First-principles data

## tetragonal CdZn2SSe2(100) surface [I-4m2], 6.0 Å slab
HISS results
calculated band gap: 2.97 eV

## Ba3CrN3 [P63/m], (0001) surface, 10.8 Å film
HSE06 results
calculated band gap: 0.35 eV